Calculated properties

ThBaTe4 in C2/m | GGA-PBEsol | electronic density of states near the Fermi level (within about 0.4 eV): 0.182 states/eV per atom
willemite-II Si3N4, neutral vacancy on the Si sublattice, 28-atom cell | GGA-PBEsol | net spin magnetisation per cell: 4 Bohr magnetons | highest spin magnetic moment among all atomic sites: 0.440 Bohr magnetons
ZrHfS3Se in Pm, nanosheet, 1 layer | PBE0@PBE | ionization potential (IP): 6.85 eV
La2Mg17 in R-3m | r²SCAN | lattice parameter a: 10.33 angstrom | cell length c: 15.26 angstrom
Sn2CuAu(010) surface in Pnnm, 10.9 Å film | GGA-PBEsol | surface formation energy: 0.77 J/m^2
AlAs, thin film exposing the (110) face, about 14 Å thick | GGA-PBEsol | computed smallest valence-to-conduction band gap at the same k-point: 1.327 eV
AlGa2ScO6 in R3 | SevenNet-0+D3(BJ) (machine-learned potential) | Hill shear modulus: 85.65 GPa | E_VRH: 225.2 GPa | elastic stiffness c11: 349.1 GPa | elastic stiffness c12: 168.3 GPa | elastic stiffness c13: 124.2 GPa | elastic stiffness c33: 301.3 GPa
Sn3S2Se3Te in Cm, sheet, 2 layers | PBE+D3(BJ) | mean NN distance: 2.676 angstrom | geometric thickness (center to center of the outermost atoms): 9.635 angstrom | average layer spacing d_avg: 6.073 angstrom
CsK in P4/mmm, (110) surface, 12.2 Å film | MS2 (remark: doubtful) | electronic density of states near the Fermi level (within about 0.2 eV): 0.919 states/eV per atom
TiNbN2 in P3m1, substitutional C impurity at the N site (next to 1 Nb and 3 Ti), 5.56% C | GGA-PBEsol | electronic density of states near the Fermi level (within about 0.4 eV): 0.533 states/eV per atom
4H-SnS2, nanosheet, 3 layers | HSE06@PBE | electron affinity: 5.10 eV; vs experiment: SnS2 (P-3m1): electron affinity 4.16 eV (single crystal, 300 K, slight surface contamination, possible band bending, XPS and IPES)
Ni4GeSi3 in Pm, substitutional As impurity at the Si site (site 1 of 3), 1 in 12 | GGA-PBEsol (remark: doubtful: it includes the strain energy of another functional's geometry) | substitutional energy: 0.66 eV